DFT results

When monoclinic InAlGa2As2Sb2 [Pm, no. 6] is calculated with r2SCAN0, the calculated band-gap energy is 1.57 eV.

We ran r2SCAN on VNbC2 [Pmm2] and found that its lowest optical phonon frequency at Γ (imaginary shown as negative) is 95.83 cm-1.

When orthorhombic Si2Ge3C [Imm2, no. 44] (strained +0.75% in shear between [010] and [100]) is calculated with GFN1-xTB (tight binding), the D(E) averaged from about 0.2 eV below to about 0.2 eV above EF is 0.028 states/eV per atom, the energy difference ΔE with respect to the unstrained lattice is 0.113 meV atom⁻¹ and the shearing stress (τ) is 0.248 GPa.

We ran HSE06 on orthorhombic Ta2CN [Amm2, no. 38] and found that its E_form is -0.81 eV atom⁻¹.